Calculated properties

- MoZn7 (Fm-3m), neutral C interstitial, 32-atom cell: GGA-PBEsol DOS within ~0.4 eV of E$_F$ 0.252 states/eV per atom
- AlB2-type chromium diboride, neutral chromium monovacancy, 24-atom cell: r²SCAN DOS within ~0.4 eV of E$_F$ 0.458 states/eV per atom, spin polarisation near the Fermi level 9.02 %, net spin magnetic moment per cell 3.551 Bohr magnetons, max. atomic spin moment m$_s$ 2.109 Bohr magnetons
- HfTi2NbN4 (P3m1), neutral Nb vacancy, 32-atom cell: GGA-PBE DOS within ~0.4 eV of E$_F$ 0.372 states/eV per atom
- TiPdGe (P31m, trigonal), aluminum-for-germanium substitution (next to 3 Pd and 6 Ti), 1 in 9: GGA-PBE DOS within ~0.4 eV of E$_F$ 0.702 states/eV per atom
- GeSi2C2Sn (P3m1), Ga substituting for Si (next to 4 Ge), 8.33% Ga: DFT-LDA DOS within ~0.4 eV of E$_F$ 0.144 states/eV per atom
- CGe$_2$Si$_5$ (R3m, rhombohedral): WC DOS within ~0.4 eV of E$_F$ 0.100 states/eV per atom
- Bi$_3$Se$_4$ (R$\bar{3}$m, rhombohedral), phosphorus-for-selenium substitution (6-fold site), 25% P: revTPSS DOS within ~0.4 eV of E$_F$ 0.031 states/eV per atom
- covellite copper monosulfide (P6$_3$/mmc, hexagonal), neutral sulfur monovacancy (4-fold site), 36-atom cell: PBE+D4 DOS within ~0.4 eV of E$_F$ 0.398 states/eV per atom
- ZrPtS$_2$Se$_2$ (P3m1, trigonal), tantalum-for-zirconium substitution, 1 in 4: LAK DOS within ~0.4 eV of E$_F$ 0.184 states/eV per atom
- Al$_4$HfZrC$_5$ (R3m, rhombohedral), neutral aluminum monovacancy (site 1 of 4), 33-atom cell: optB88-vdW (remark: doubtful) DOS within ~0.4 eV of E$_F$ 0.286 states/eV per atom
- Si2CGe (P-4m2), under -1% of biaxial strain in the (001) plane (on the ordered crystal's own axes): DFT-LDA DOS within ~0.4 eV of E$_F$ 0.143 states/eV per atom
- Ru$_2$Co$_5$Ge$_2$Si$_2$ (P3m1, trigonal), aluminum-for-cobalt substitution (next to 3 Co, 4 Ge, 3 Ru and 1 Si), 6.67% Al: GGA-PBEsol DOS within ~0.4 eV of E$_F$ 0.931 states/eV per atom, spin polarisation near the Fermi level -23.03 %, net spin magnetic moment per cell 7.882 Bohr magnetons, max. atomic spin moment m$_s$ 1.317 Bohr magnetons
- TaNb3As2P2 (Pmm2): DFT-LDA DOS within ~0.4 eV of E$_F$ 0.274 states/eV per atom
- TaIrO$_4$ (Pmn2$_1$, orthorhombic), lanthanum-for-tantalum substitution, 1 in 4: GGA-PBEsol DOS within ~0.4 eV of E$_F$ 0.270 states/eV per atom
- MgCuPI (Pmm2, orthorhombic): DFT-LDA (remark: doubtful) DOS within ~0.4 eV of E$_F$ 0.417 states/eV per atom
- Sc$_6$GaTe$_2$ (P$\bar{6}$2m, hexagonal), neutral tellurium monovacancy, 27-atom cell: r²SCAN DOS within ~0.4 eV of E$_F$ 1.042 states/eV per atom
- HfTi$_3$N$_4$ (Cmmm, orthorhombic), zirconium-for-titanium substitution (site 2 of 2), under +1% of biaxial strain in the (001) plane ({110} on the underlying cubic axes), 16.7% Zr: PBE+SOC DOS within ~0.4 eV of E$_F$ 0.402 states/eV per atom
- Ga$_2$Al$_2$AsSb$_3$ (R3m, rhombohedral), cadmium-for-aluminum substitution (site 1 of 2), 1 in 8: GGA-PBEsol DOS within ~0.4 eV of E$_F$ 0.122 states/eV per atom
- MoSn3S8 (R-3m), Br substituting for S (next to 3 Sn), 12.5% Br: DFT-LDA DOS within ~0.4 eV of E$_F$ 0.368 states/eV per atom
- Zr3CN2 (P-3m1), neutral Zr vacancy (next to 3 C and 3 N), 24-atom cell: GGA-PBEsol DOS within ~0.4 eV of E$_F$ 0.184 states/eV per atom
- ruthenium (Cmcm, orthorhombic): PW91 DOS within ~0.4 eV of E$_F$ 0.811 states/eV per atom
- Nb$_2$CN (P$\bar{3}$m1, trigonal), under +2% of biaxial strain in the (0001) plane: WC DOS within ~0.4 eV of E$_F$ 0.423 states/eV per atom
- cubic Laves phase HfZn$_2$, gold-for-zinc substitution, 1 in 16: r²SCAN DOS within ~0.4 eV of E$_F$ 0.842 states/eV per atom
- alpha-calcium: r²SCAN DOS within ~0.4 eV of E$_F$ 1.021 states/eV per atom, Drude plasma energy ħω_p averaged over directions 4.582 eV, ρ$_{0λ}$ averaged over transport directions 12.35 10⁻¹⁶ Ω m²
- TaMoS$_4$ (P$\bar{3}$m1, trigonal), neutral sulfur-on-molybdenum antisite, 36-atom cell: PBE+D3(BJ) (remark: doubtful) DOS within ~0.4 eV of E$_F$ 0.427 states/eV per atom
- NbMo$_2$WSe$_8$ (Pmm2, orthorhombic): r2SCAN+D3(BJ) DOS within ~0.4 eV of E$_F$ 0.259 states/eV per atom, NbMo$_3$Se$_8$–NbW$_3$Se$_8$ mixing energy (Pmm2 endmembers as reference) -0.484 meV atom⁻¹
- V$_2$TaMoC$_4$ (C2/m, monoclinic), neutral molybdenum monovacancy, 32-atom cell: r2SCAN+D3(BJ)+SOC DOS within ~0.4 eV of E$_F$ 0.411 states/eV per atom
- TiMoS$_2$Se$_2$ (P$\bar{6}$m2, hexagonal), neutral selenium monovacancy, 24-atom cell: r2SCAN+D3(BJ) (remark: doubtful) DOS within ~0.4 eV of E$_F$ 0.359 states/eV per atom
- NbW$_3$S$_7$Se (Pm, monoclinic), neutral sulfur monovacancy (site 1 of 7), 24-atom cell: GFN1-xTB (tight binding) DOS within ~0.4 eV of E$_F$ 0.217 states/eV per atom
- CsCl-type LiHg (Pm$\bar{3}$m, cubic), lead-for-mercury substitution, 1 in 16: DFT-LDA DOS within ~0.4 eV of E$_F$ 0.312 states/eV per atom
- Si$_5$C$_4$Ge (P1, triclinic): RPBE DOS within ~0.4 eV of E$_F$ 0.110 states/eV per atom
- Li3Mg2 (P-1), neutral Li-on-Mg antisite, 35-atom cell: GGA-PBE DOS within ~0.4 eV of E$_F$ 0.457 states/eV per atom